DFT results

HISS predicts that a (0001)-oriented film of Ni₉Pt₂Mn (≈12-Å-thick layer, film plane {111} in the underlying cubic frame, outermost Ni exchanged for Pd) has a calculated band gap of 0.00 eV. HSE12 predicts that YAP (AlYO₃) has a calculated widest gap near the Fermi level of 7.973 eV and a calculated gap between filled and empty levels of 7.973 eV. PET-MAD-S 1.6 (machine-learned potential) gives K4Li3AgSe4 (space group I-42m) a formation energy of -1.27 eV/atom. DFT-PBEsol predicts that N substituting for C (site 1 of 3) in Ge2Si3C3 (space group Pm) (1 in 12) has a density of states within about 0.4 eV of the Fermi level of 0.173 states/eV per atom.